{"compound": "Hf3Pt/amorphous Al2O3 gate stack", "method": "r2SCAN with HSE06 band edges", "remark": "a learned potential made the glass; doubtful", "p-SBH [eV]": 4.566}